Task: estimate the HSE result for GaN.
Answer: calculated energy gap 3.20 eV
Experimentally, it has a band gap of 3.3 eV (0 K, direct).